First-principles data

Within HSE06, yttrium disulfide (space group C2/m) is found to have a calculated max. energy gap near E_F of 2.865 eV and a calculated energy gap between occupied and unoccupied states of 2.865 eV.
Within r2SCAN, the (112̄0) surface plane of Nb₄AlSiC₂ (space group P6̄m2) (slab thickness = 7.8 Å) is found to have a DOS within ~0.2 eV of E_F of 0.552 states/eV per atom.
Within BEEF-vdW, arsenic at the germanium position (As(Ge)) in Ga₂GeS (space group I4̄2d) (on 1 of 8 sublattice sites) is found to have a calculated energy gap between occupied and unoccupied states of 0.000 eV.
Within r2SCAN, a neutral V vacancy (site 3 of 6) in V6SiC3 (space group P21/m) (40-atom cell) is found to have a largest host-atom relaxation distance of 0.202 Å.
Platinum at the rhodium position (Pt(Rh)) (site 2 of 4) in Ca₃Rh₈In (space group R3m) (on 1 of 32 sublattice sites) was studied in HSEsol, where its DOS within ~0.4 eV of E_F equals 0.576 states/eV per atom.
Within PBEsol, neutral antisite molybdenum on the silicon sublattice (Mo(Si)) (10-fold site) in Mo₃Si₄ (space group I4/mmm) (35-atom supercell, Mo-rich conditions) is found to have a formation enthalpy of 1.92 eV.
Within vdW-DF-C09, neutral antisite tellurium on the indium sublattice (Te(In)) in a sheet of AuInTe₂ (supercell size: 32 atoms) is found to have an E_vac − E_CBM of 4.38 eV.
The (100) surface of SrRh2Zn2 (space group I4/mmm) (4.3 Å film) was studied in HSE06, where its calculated energy gap equals 0.00 eV.
Neutral antisite tantalum on the molybdenum sublattice (Ta(Mo)) in Ta₂MoSi₂C₅ (space group P3m1) (supercell size: 40 atoms) was studied in r2SCAN+SOC, where its DOS within ~0.4 eV of E_F equals 0.389 states/eV per atom.
Within PBEsol, the (100) surface of HgTlCl (space group P4/nmm) (6.5 Å film) is found to have an E_vac − E_CBM of 3.75 eV.
Nb₂PtAl₃ (space group P6₃/mmc) was studied in r2SCAN, where its unit-cell parameter a equals 5.200 Å, its cell parameter along the c axis equals 7.990 Å, its crystallographic density D_x equals 8.196 g cm⁻³, its avg. NN distance r_NN equals 2.624 Å and its shortest interatomic distance equals 2.522 Å.
Within N12, chlorine at the sulfur position (Cl(S)) (4-fold site) in Nb₆SnS₈ (space group P3̄) (on 1 of 24 sublattice sites) (remark: doubtful: it includes the strain energy of another functional's geometry) is found to have a ΔE_sub of 0.96 eV.
Within r2SCAN, the (101) surface plane of Ti₆CSb₂ (space group Fm3̄m) (slab thickness = 14.3 Å) (remark: doubtful) is found to have a surface energy σ of 1.41 J/m2.
Zn substituting for Ga in Ca6MgGa (space group C2/m) (1 in 4) was studied in mBEEF (remark: doubtful: it includes the strain energy of another functional's geometry), where its ΔE_sub equals 0.59 eV.
Within LDA, the (100) surface plane of Pd₅Ni₂ (space group I4/mmm) (slab thickness = 4.0 Å) is found to have a vacuum work function of 4.87 eV.
Within PBEsol, the (100) surface plane of Sc₃PdGe₃ (space group C2/m) (slab thickness = 9.5 Å) is found to have a surface energy σ of 1.61 J/m2.
Within PET-OMat-S (machine-learned potential), W4Ge3Si5 (space group Amm2) is found to have a formation energy from the elements of -0.15 eV/atom.
A neutral Mg-on-Mo antisite in MgMoRh2 (space group P4/mmm) (32-atom cell) was studied in HISS, where its DOS within ~0.4 eV of E_F equals 0.440 states/eV per atom.
The (101) surface plane of ThCr2Si2-type BaRu₂As₂ (slab thickness = 7.8 Å) was studied in PBEsol, where its vacuum work function equals 4.24 eV.
The (100) surface of Pt4In (space group I4/m) (12.5 Å film) was studied in PBEsol, where its vacuum work function equals 5.12 eV.
Within vdW-DF-C09, MgCd2Hg2O5 (space group C2/m) (remark: doubtful: it includes the strain energy of another functional's geometry) is found to have a formation energy from the elements of -1.47 eV/atom.
The (010) surface plane of Pd₃Au₄ (space group Immm) (slab thickness = 9.8 Å) was studied in HSE06, where its calculated energy gap equals 0.00 eV.
The (001) surface plane of AuO (space group C2/c) (slab thickness = 5.1 Å) was studied in HSE06, where its ionization potential (IP) equals 6.50 eV.
The (101̄0) surface plane of NbW₂ (space group P3̄m1) (slab thickness = 3.9 Å) was studied in rev-vdW-DF2, where its calculated energy gap equals 0.00 eV.
Within r2SCAN, boron at the nitrogen position (B(N)) in antiperovskite copper palladium nitride (on 1 of 7 sublattice sites) is found to have a ΔE_sub of 0.12 eV.
MgAuZn₂ (space group I4/mmm) was studied in PBEsol, where its DOS within ~0.2 eV of E_F equals 0.208 states/eV per atom, its Fermi-surface average of v_F equals 10.68 10⁵ m/s, its VRH shear modulus G equals 35.26 GPa, its E_VRH equals 94.27 GPa, its elastic modulus C11 equals 138.5 GPa and its elastic modulus C12 equals 76.49 GPa.
Within HSE06, ordered Mg₀.₅Zn₁.₅SiO₄ (space group Imm2) is found to have a unit-cell parameter a of 5.626 Å, a cell parameter along the b axis of 5.764 Å and a cell parameter along the c axis of 8.440 Å.
Within rev-vdW-DF2, the (010) surface of Pd5Sn (space group C2/m) (8.0 Å film) (remark: doubtful: it includes the strain energy of another functional's geometry) is found to have a surface energy σ of 1.60 J/m2.
LiVTiSe4 (space group Cm) was studied in PBEsol, where its unit-cell parameter a equals 14.04 Å, its cell parameter along the b axis equals 3.468 Å, its cell parameter along the c axis equals 6.055 Å, its crystallographic density D_x equals 5.211 g cm⁻³, its avg. NN distance r_NN equals 2.528 Å and its β (conventional cell) equals 114.4 °.
Al substituting for Cu in Cu2SiTe4 (space group P-42m) (1 in 8) was studied in HSE06 (remark: doubtful: the cells may differ in a second way, such as a distortion that only some of them made, so their differences needn't come from the stated change), where its DOS within ~0.4 eV of E_F equals 0.411 states/eV per atom.
Within HSE06, Au4LiPd2 (space group Immm) is found to have a formation energy from the elements of -0.26 eV/atom.
Within PBEsol, the (001) surface of TaPd3 (space group P21/m) (9.0 Å film) is found to have a surface energy σ of 2.12 J/m2.